Simulation summary

Within r2SCAN with HSE06 band edges, a vacant lanthanum site (Va_La) in LaSb5O12 (space group No. 166) (in the growth that favours it most) (remark: further charges may be stable) is found to have a formation energy ΔE_f with the Fermi level at the center of the bandgap of 2.95 eV.

Within r2SCAN+rVV10 with HSE06 band edges, a titanium-for-indium substitution (Ti_In) in cubic indium phosphide (space group No. 216) is found to have a (+/0) thermodynamic transition level above the valence band edge of 0.88 eV and a (+/0) thermodynamic transition level below the conduction band edge of 0.53 eV. In the lab, InP (F-43m) shows a defect level below the conduction band of 0.63 eV (for Ti, donor, substitutional, DLTS) and a defect level below the conduction band of 0.6 eV (for Ti, deep donor, approximate).

Ce3Ga4Cl (110) (space group No. 140) (Ce2Cl2-terminated, with Ce beneath) was studied in r²SCAN, where its E_vac − E_F equals 2.3 eV.

Within HSE, the (100) surface of Bi12TiO20 (space group I23) (ending in 2 O over Bi2O2, from the bulk band edges) is found to have an ionisation energy of 6.4 eV.

A vacant magnesium site (Va_Mg) in Mg3ZnSe4 (space group No. 215) (in the growth that favours it most) was studied in r2SCAN+rVV10 with HSE06 band edges (remark: further charges may be stable), where its formation energy ΔE_f with the Fermi level at the center of the bandgap equals 1.68 eV.

Within HSE, a selenium-for-phosphorus substitution (Se_P) in BaAu2P4 (space group No. 70) (remark: further charges may be stable) is found to have a (+/0) thermodynamic transition level above the valence band edge of 0.67 eV and a (+/0) thermodynamic transition level below the conduction band edge of 0.01 eV.

Within HSE, SrAg2TiS4 (010) (space group No. 23) (terminated by 2 S, with SrAg2Ti beneath, from the bulk band edges) is found to have an ionisation energy of 5.4 eV.

spinel FeRh2S4 (100) (Fe-terminated, with 2 S beneath) was studied in r²SCAN, where its E_vac − E_F equals 5.2 eV.

MgZr3N (110) (space group No. 221) (terminated by 2 Zr, with MgZrN beneath) was studied in r²SCAN, where its E_vac − E_F equals 3.1 eV.

The (100) surface of Pd2Si (space group P4/nmm) (ending in half a plane of Pd2Si over Pd2Si) was studied in r²SCAN, where its Si surface-atom displacement along the outward normal, referenced to the slab center equals -0.47 Å.

Ag vacancy in LaAg3P2S8 (space group C2/c) (site 8f at 0.15 0.11 0.77, in the growth that favours it most) was studied in r2SCAN with HSE06 band edges (remark: further charges may be stable), where its formation energy ΔE_f with the Fermi level at the center of the bandgap equals -0.44 eV.

Interstitial H in HfV2O7 (space group Pa-3) was studied in r2SCAN with HSE06 band edges, where its no. of unpaired electrons for defect charge +1 equals 0.00 and its no. of unpaired electrons for defect charge 0 equals 1.

Within HSE, the (110) surface of calciborite (CaB2O4) (space group Pccn) (ending in Ca over O, from the bulk band edges) is found to have a conduction band minimum below the vacuum level of -2.3 eV.

Interstitial H in Ca4Nb2O9 (space group P21/c) was studied in DD-RSH-CAM, where its (+/0) thermodynamic transition level above the valence band edge equals 5.11 eV, its (+/0) thermodynamic transition level below the conduction band edge equals 1.15 eV, its (0/-) thermodynamic transition level above the valence band edge equals 5.33 eV and its (0/-) thermodynamic transition level below the conduction band edge equals 0.92 eV.

Within r2SCAN+rVV10 with HSE06 band edges, a phosphorus-for-selenium substitution (P_Se) in 2H ε-gallium selenide (site 2i at 2/3 1/3 0.15, in the growth that favours it most) is found to have a formation energy ΔE_f with the Fermi level at the center of the bandgap of 0.58 eV.

Within r2SCAN+rVV10, monoclinic potassium hexachlorostannate (011) (KCl-terminated, with 4 Cl beneath) is found to have a surface energy of 0.2 J/m^2.

Within r2SCAN with HSE06 band edges, Hf on La's site in La3AgO6 (space group P2/m) (site 2n at 0.39 0.5 0.23, in equilibrium with the phases into which the crystal would decompose) (remark: further charges may be stable) is found to have a formation energy ΔE_f with the Fermi level at the center of the bandgap of 1.08 eV.

Ca on Zr's site next to Ca on Zr's site in monoclinic ZrO2 (space group P21/c) was studied in r²SCAN (remark: the host may rearrange around Ca_Zr–Ca_Zr(0); the host may rearrange around Ca_Zr–Ca_Zr(-1)), where its (0/-) thermodynamic transition level above the valence band edge equals 0.04 eV.

O vacancy in YSc3O6 (space group P21/m) (site 2e at 0.47 0.25 0.1, in the growth that favours it most) was studied in r2SCAN with HSE06 band edges (remark: further charges may be stable), where its formation energy ΔE_f with the Fermi level at the center of the bandgap equals -2.75 eV.

A lithium-for-zinc substitution (Li_Zn) in kesterite Ag2ZnGeS4 (space group No. 82) (in the growth that favours it most) was studied in r2SCAN with HSE06 band edges, where its formation energy ΔE_f with the Fermi level at the center of the bandgap equals -0.05 eV.

La2(HPO3)3·H2O (001) (space group No. 15) (H-terminated, with O beneath, from the bulk band edges) was studied in r²SCAN, where its conduction band minimum below the vacuum level equals 2.0 eV.

L10 NbIr (101) (NbIr-terminated, with NbIr beneath) was studied in r²SCAN, where its Nb surface-atom displacement along the outward normal, referenced to the slab center equals 0.10 Å and its Ir surface-atom displacement along the outward normal, referenced to the slab center equals -0.16 Å.

Within HSE, SiNF (010) (space group No. 31) (F-terminated, with Si beneath, from the bulk band edges) is found to have a conduction band minimum below the vacuum level of 2.4 eV.

Within r²SCAN, the Al–Cu exchange defect in Ca3Cu2Al7 (space group No. 166) (charge: 0) is found to have an E_f (close antisite pair) of 0.54 eV.

Within r²SCAN, a dilute Nb solute in TaSiAs (space group P4/nmm) (remark: it replaces Ta) is found to have a ΔH_soln (at solute saturation) of 0.00 eV and a volume change of 0.2 Å³ per solute atom.

A neutral Zn vacancy in ZnBe3Se4 (space group P-43m) (Zn-rich) was studied in r²SCAN, where its ΔE_f without atomic relaxation equals 3.81 eV and its change in net magnetic moment equals 2 μB.

Within r²SCAN, BaPt2Ga2 (100) (space group No. 14) (Ga-terminated, with Pt and Ba beneath) is found to have a surface energy of 1.0 J/m^2.

Within r²SCAN, CaSnO2S (100) (space group No. 99) (SnOS-terminated, with CaO beneath, from the bulk band edges) is found to have a conduction band minimum below the vacuum level of 5.7 eV.

Hydrogen in an interstitial position (H_i) in SiSeS (space group No. 14) (in the growth that favours it most) was studied in r2SCAN+rVV10 with HSE06 band edges, where its formation energy ΔE_f with the Fermi level at the center of the bandgap equals 1.89 eV.

Within r²SCAN, rock-salt magnesium oxide (210) (terminated by half a layer of MgO, with MgO beneath) is found to have a Mg surface-atom displacement along the outward normal, referenced to the slab center of -0.05 Å and an O surface-atom displacement along the outward normal, referenced to the slab center of 0.03 Å.

Within r2SCAN with HSE06 band edges, N vacancy in ScGa3N4 (space group Cm) (site 2a at 0.06 0 0.71) (remark: further charges may be stable) is found to have a ZPL position for electron capture by a center of charge +2 of 2.48 eV, a lattice reorganization energy λ (e⁻ capture, initial q = +2) of 0.75 eV, a mean energy of the phonons coupled to electron capture by a center of charge +2 of 41 meV, a S (Huang–Rhys, lower bound) for e⁻ capture at q = +2 of 18.5, a classical barrier height E_b for radiationless electron capture at defect charge +2 of 1.00 eV and a peak photon energy emitted if electron capture by the +2 charge state is radiative of 1.73 eV.

Within r2SCAN+rVV10, Ca2CuSi (space group R3m) is found to have a V/N of 27 Å³/atom.